Simulation summary

Pt$_2$Sn$_2$Zn$_3$ (#194) / r2SCAN / optical dielectric constant (real part, 633 nm) -4.1 / Im(ε) at 633 nm 21